Simulation summary

cubic Cs2OsCl6 (Fm-3m) was studied in DFT-LDA, where its net magnetic moment equals 0.22 μB per atom.